the monoclinic Zn3SSe2 (010) surface in No. 9 (17.6 Å film) was studied in PBEsol, where its calculated direct gap Eg,dir equals 1.744 eV. Within MVS, the trigonal Ni3Ga2Al (11-20) surface in No. 164 (8.1 Å film) is found to have a D(E) averaged from about 0.2 eV below to about 0.2 eV above EF of 0.510 states/eV per atom. As substituting for Nb in δ′-NbN in P63/mmc (1 in 24) was studied in mBEEF (remark: doubtful: it includes the strain energy of another functional's geometry), where its energy of substitution equals 5.11 eV. the trigonal RuIrPd (11-20) surface in No. 156 (4.1 Å film) was studied in r2SCAN+SOC (remark: doubtful: it includes the strain energy of another functional's geometry), where its specific surface energy equals 2.66 J m-2. the orthorhombic Nb3WMo2 (100) surface in No. 65 (4.5 Å film) was studied in PBEsol, where its D(E) averaged from about 0.2 eV below to about 0.2 eV above EF equals 1.315 states/eV per atom. Within PET-OMAD-S (machine-learned potential), a Se-for-Mo substitution (Se(Mo)) in cubic perovskite BaMoO3 (1 in 8) (remark: doubtful: the cell's symmetry or starting geometry may have kept it from a lower structure) is found to have an energy of substitution of 5.47 eV. the tetragonal CdSe (001) surface in No. 136 (6.5 Å film) was studied in PET-MAD-S 1.6 (machine-learned potential), where its specific surface energy equals 0.41 J m-2. An In-for-Cd substitution (In(Cd)) in hexagonal Mg2Ag3Cd3 in No. 187 (1 in 9) was studied in r2SCAN, where its energy of substitution equals 0.04 eV.